Computed values

Formula	Space group	Case	Theory	Remark	Result
diamond cubic silicon	-	Al(Si)–Cᵢ complex, charge 0, spin 1/2, about C2v symmetry, nucleus: Si with 1 C at 1.82 Å and 3 Si at 2.33 to 2.46 Å, 1.82 Å from the atom with the most spin, mean of 2 alike	PBEsol on HSE06 geometries	-	net spin on the atom (in its Voronoi cell) 0.023 electrons
4H-silicon carbide	-	O(C)–v(Si) complex, 4H polytype, charge +1, spin 3/2, on the hexagonal site of C and the quasi-cubic site of Si, about Cs symmetry, nucleus: Si with 4 C at 1.84 to 1.89 Å, 1.84 Å from the atom with the most spin, mean of 3 alike	hybrid DFT (HSE06)	a state with opposed spins is lower; not HSE06's ground state	net spin on the atom (in its Voronoi cell) 0.008 electrons; net s spin on the atom (in its PAW sphere) -0.004 electrons; net p spin on the atom (in its PAW sphere) -0.009 electrons; net d spin on the atom (in its PAW sphere) 0.011 electrons
alpha-quartz SiO2	P3221	B on Si's site next to interstitial Cu, charge +1, spin 1/2, about C1 symmetry, nucleus: Si with 4 O at 1.60 to 1.66 Å, 3.4 Å from the atom with the most spin	PBEsol on HSE06 geometries	-	net spin on the atom (in its Voronoi cell) 0.004 electrons
HZO (HfZrO₄)	Pc, No. 7	C(O) defect, polar orthorhombic phase, Hf and Zr in alternate (001) planes, charge +3, spin 1/2, on the O site with 2 Hf and 2 Zr at a mean 2.19 Å, about C1 symmetry, nucleus: Hf with 7 O at 2.04 to 2.27 Å, 4.8 Å from the atom with the most spin	hybrid DFT (HSE06)	-	net spin on the atom (in its Voronoi cell) 0.003 electrons; net d spin on the atom (in its PAW sphere) 0.003 electrons
β-silicon nitride	-	C(Si)–P(Si) complex, charge 0, spin 1/2, about C1 symmetry, nucleus: Si with 4 N at 1.72 to 1.74 Å, 2.52 Å from the atom with the most spin	DD-PBE0 on HSE06 geometries	-	net spin on the atom (in its Voronoi cell) 0.034 electrons
B4 zinc oxide	-	Fe(Zn) defect, charge +1, spin 5/2, about C3v symmetry, nucleus: Fe with 4 O at 1.89 to 1.90 Å, part of the defect and with the most spin	r2SCAN on HSE06 geometries	-	net spin on the atom (in its Voronoi cell) 4.084 electrons
monoclinic HfO2	P21/c	Ti on Hf's site, charge +1, spin 1/2, about C1 symmetry, nucleus: Hf with 7 O at 2.03 to 2.23 Å, 2.23 Å from the atom with the most spin	DD-PBE0 on HSE06 geometries	-	net spin on the atom (in its Voronoi cell) -0.010 electrons
disilicon dinitride oxide (Si₂N₂O)	Cmc2₁, No. 36	Ti(Si) defect, charge -1, spin 1/2, about C1 symmetry, nucleus: Si with 1 O at 1.64 Å and 3 N at 1.67 to 1.74 Å, 3.09 Å from the atom with the most spin	r2SCAN on HSE06 geometries	-	net spin on the atom (in its Voronoi cell) 0.011 electrons
wurtzite AlN	P63mc	P on N's site, charge +3, spin 1/2, about C1 symmetry, nucleus: Al with 4 N at 1.87 to 1.91 Å, 4.98 Å from the atom with the most spin	hybrid DFT (HSE06)	a lower, rearranged state exists	net spin on the atom (in its Voronoi cell) 0.007 electrons; net s spin on the atom (in its PAW sphere) 0.001 electrons; net p spin on the atom (in its PAW sphere) 0.004 electrons; net d spin on the atom (in its PAW sphere) 0.002 electrons
zinc blende gallium arsenide	F4̄3m, No. 216	O(As) defect, charge 0, spin 1/2, about C3v symmetry, nucleus: Ga with 3 As at 2.46 Å, with the most spin	PBEsol on HSE06 geometries	this charge is never the stable one	net spin on the atom (in its Voronoi cell) 0.290 electrons
cubic yttrium oxide	Ia3̄, No. 206	v(O)–v(O) complex, charge +1, spin 1/2, about C2 symmetry, nucleus: Y with 4 O at 2.23 to 2.24 Å, with the most spin	r2SCAN on HSE06 geometries	-	net spin on the atom (in its Voronoi cell) 0.170 electrons
corundum (alumina)	-	As(Al) defect, charge -3, spin 1/2, about C1 symmetry, nucleus: As with 2 O at 1.99 to 2.01 Å, part of the defect and with the most spin	DD-PBE0 on HSE06 geometries	this charge is never the stable one	net spin on the atom (in its Voronoi cell) 0.536 electrons